monoclinic CrLi4AsO6 [C2] / r2SCAN+U / n(O 2p) per atom summed over filled states: 5.1 / normalized first moment of the occupied O 2p projected density of states about the VBM: -3.24 eV